PBE0-D3(BJ)/SMD//B3LYP-D4 with 12 explicit outer waters gives the aqueous equilibrium [GeCl(OH)3] + Cl⁻ + H⁺ ⇌ [GeCl2(OH)2(H2O)] (remark: not checked against measurements, and ωB97M-V/SMD's mean absolute error on binding constants is 1.8 log units) a log10 of the equilibrium constant at 25 °C of -5.3. PBE0-D3(BJ)/SMD//B3LYP-D4 with no outer waters predicts that the aqueous-phase conversion of [Sb(OH)6]⁻ to [Sb(HO2)(OH)5]⁻ by H2O2 with release of H2O (ligand, in any protonation state: peroxide) (remark: not checked against measurements, and ωB97M-V/SMD's mean absolute error on binding constants is 8.1 log units) has a log10 of the equilibrium constant at 25 °C of -0.2. LC-ωPBE-D3(BJ)/SMD//B3LYP-D4 with no outer waters predicts that the reaction [VO2(H2O)4]⁺ + C4H6O6 ⇌ [VO2(C4H6O6)(H2O)3]⁺ + H2O in aqueous solution (ligand, in any protonation state: L-tartrate) (remark: not checked against measurements, and ωB97M-V/SMD's mean absolute error on binding constants is 8.1 log units) has a log10 of the equilibrium constant at 25 °C of -4.3. PBE0-D3(BJ)/SMD//B3LYP-D4 with 12 explicit outer waters gives the aqueous equilibrium [MoO2(OH)2(H2O)] + H2O2 ⇌ [MoO2(O2)(H2O)2] + H2O (ligand, in any protonation state: peroxide) (remark: not checked against measurements, and ωB97M-V/SMD's mean absolute error on binding constants is 1.8 log units) a log10 of the equilibrium constant at 25 °C of 6.4. r2SCAN-D4/SMD//B3LYP-D4 with 12 explicit outer waters predicts that Ti(OH)4(H2O)2 + C6H9N3O2 = Ti(C6H8N3O2)(OH)3 + 3 H2O (aqueous) (ligand, in any protonation state: L-histidinate) (remark: not checked against measurements, and ωB97M-V/SMD's mean absolute error on binding constants is 1.8 log units) has a log10 of the equilibrium constant at 25 °C of 6.8. ωB97M-V/C-PCM//B3LYP-D4 with no outer waters and a literature proton hydration energy gives the ligand exchange reaction [Pt(OH)6]²⁻ + Cl⁻ + H⁺ → [PtCl(OH)5]²⁻ + H2O in water (remark: not checked against measurements, and ωB97M-V/SMD's mean absolute error on binding constants is 8.1 log units) a log10 of the equilibrium constant at 25 °C of 13.1. PBE0-D3(BJ)/SMD//B3LYP-D4 with no outer waters predicts that [NbO(OH)3(H2O)2](aq) + NH3(aq) = [NbO(NH3)(OH)3(H2O)](aq) + H2O (remark: not checked against measurements, and ωB97M-V/SMD's mean absolute error on binding constants is 8.1 log units) has a log10 of the equilibrium constant at 25 °C of 3.9. ωB97M-V/SMD//B3LYP-D4 with 12 explicit outer waters plus a DLPNO-CCSD(T) correction found without them predicts that the aqueous-phase conversion of [VO2(OH)2]⁻ to [VO2F(OH)]⁻ by HF with release of H2O (remark: not checked against measurements, and ωB97M-V/SMD's mean absolute error on binding constants is 1.8 log units; a large T1 diagnostic) has a log10 of the equilibrium constant at 25 °C of 3.8.